D023-ZrGa3(100) surface, 6.0 Å thick
functional: WC
remark: doubtful: it includes the strain energy of another functional's geometry
specific surface energy: 1.49 J m⁻²

C15 SrPt2
functional: SCAN
electronic DOS in a window of about ±0.4 eV centered on the Fermi energy: 0.551 states/eV per atom

Y2ScAlN4 (R-3m, rhombohedral)
functional: SevenNet-0 (machine-learned potential)
remark: without LO-TO splitting
highest phonon wavenumber at q = 0 (without LO–TO splitting): 640 cm⁻¹

MgCd2ZnS2O2(110) surface (Amm2, orthorhombic), 3.5 Å thick
functional: r2SCAN
remark: doubtful: it includes the strain energy of another functional's geometry
specific surface energy: 0.59 J m⁻²

CdZn2S2Se(11-20) surface (P3m1, trigonal), 5.9 Å thick
functional: HSE06@PBE
E_vac − E_CBM: 3.60 eV

BiSbSeTe2, two-dimensional structure
functional: PBEsol
remark: doubtful
ionization potential: 5.14 eV

wurtzite HgTe (P63mc), (10-10) surface, 8.0 Å film
functional: HSE03
ionization potential: 5.17 eV
experiment: HgTe (F-43m): ionisation energy = 5.5 eV (photoelectric threshold)

Si2SnC (P31m, trigonal)
functional: PET-MAD-S 1.6 (machine-learned potential)
heat of formation: 0.36 eV atom⁻¹

Sn2S3Se (C2/m), sheet, 2 layers
functional: PBE+D3(BJ)
calculated smallest valence-to-conduction band gap at the same k-point: 1.109 eV

ZrO2(100) surface (P42/nmc, tetragonal), 7.2 Å thick
functional: revTPSS
remark: doubtful: it includes the strain energy of another functional's geometry
specific surface energy: 1.07 J m⁻²
experiment: ZrO2 (tetragonal, P42/nmc): mean surface energy = 0.9 J/m² (powder, nanostructure, surface enthalpy, nanocrystalline, area from XRD crystallite size, oxide melt solution calorimetry)

PdAu, (11-20) film, about 7 Å thick ({110} on the underlying cubic axes), with Ni for the outermost Pd
functional: PBE
magnetic moment: 0.22 Bohr magnetons per atom

In2SeS (P63mc, hexagonal)
functional: PBE+D3(BJ)
m_e*: 0.11 m_0

Al2B2P3N (Imm2, orthorhombic)
functional: PET-OMat-S (machine-learned potential)
remark: doubtful: it includes the strain energy of another functional's geometry
heat of formation: -0.27 eV atom⁻¹

In3GaAl2Sb6 (P-4m2, tetragonal), Ge_In center (site 1 of 2), 1 out of 6
functional: PBE
remark: doubtful
substitution energy E_sub: 0.77 eV

GeSiCSn(11-20) surface (R3m, rhombohedral), 3.7 Å thick
functional: PBEsol
E_vac − E_CBM: 4.13 eV

Ga2SeS (P3m1), Cd substituting for Ga (site 4 of 4), 1 in 16
functional: PBE+D3(BJ)
remark: doubtful
total magnetic moment per cell: 0.222 μ_B
highest spin magnetic moment among all atomic sites: 0.019 μ_B

GeSb2Te4 (R3m, rhombohedral), two-dimensional structure, layer number N = 1
functional: r2SCAN+rVV10
energy of cleavage: 0.33 J m⁻²

HfTiGe2Si2 (F222, orthorhombic), Sc_Hf center, with 25% scandium
functional: PBEsol
electronic DOS in a window of about ±0.4 eV centered on the Fermi energy: 0.377 states/eV per atom

Ag3In, (10-10) slab, approximately 8 Å thick, with Au on the outermost In sites
functional: PBEsol
workfunction: 4.68 eV

hexagonal BaTiO3 (P63/mmc, hexagonal), In_Ti center (site 2 of 2), 1 out of 6
functional: PBEsol
remark: doubtful: it includes the strain energy of another functional's geometry
substitution energy E_sub: 6.55 eV

Li2TaNbO6(11-20) surface (R-3, rhombohedral), 10.4 Å thick
functional: WC
ionization potential: 6.77 eV

In3GaN4(010) surface (Cm, monoclinic), 5.2 Å thick
functional: PBE
mean nearest-neighbour distance: 2.022 Å
vertical distance between the film's topmost and bottommost nuclei: 3.773 Å
minimum interatomic distance: 1.874 Å

SrCaTiMnO6 (Pmmm)
functional: PBEsol
heat of formation: -2.82 eV atom⁻¹

CoNiAl2 (P2/m, monoclinic)
functional: optB88-vdW
electronic DOS in a window of about ±0.4 eV centered on the Fermi energy: 0.742 states/eV per atom
electron spin polarization in an energy window around E_F: -22.94 %
highest spin magnetic moment among all atomic sites: 0.505 μ_B

Cu2Al3 (P-3m1), Ge substituting for Al (11-fold site), under +1.6% of biaxial strain in the (0001) plane, 1 in 27
functional: PBE
substitution energy E_sub: 0.73 eV

GeSiO4(100) surface (P-421m, tetragonal), 4.3 Å thick
functional: PBEsol
ionization potential: 8.69 eV

Ni2Cu3(001) surface (C2/m, monoclinic), 4.0 Å thick
functional: r2SCAN
remark: doubtful
workfunction: 4.34 eV

PtCu(100) surface (C2/m, monoclinic), 6.6 Å thick
functional: LDA
electronic DOS in a window of about ±0.2 eV centered on the Fermi energy: 0.884 states/eV per atom

cubic CdF2(110) surface, 5.6 Å thick
functional: LDA
mean nearest-neighbour distance: 2.246 Å
vertical distance between the film's topmost and bottommost nuclei: 3.788 Å
minimum interatomic distance: 2.229 Å

CaCd2As2 (P-3m1, trigonal), Cd_As⁰ center, 30-atom supercell
functional: LDA
calculated energy gap between occupied and unoccupied states: 0.000 eV

CoCuAl2 (Pmn21, orthorhombic)
functional: EAM (force field)
remark: doubtful: it relaxed to a cell whose proportions differ from the given one's by over 8%
arithmetic mean of the Voigt and Reuss shear moduli: 23.79 GPa
isotropic Young's modulus in the Voigt–Reuss–Hill (VRH) scheme: 63.87 GPa

NbWCSi (Pmm2, orthorhombic), As_Si center, 1 out of 8
functional: MACE-MPA-0 (machine-learned potential)
substitution energy E_sub: -0.23 eV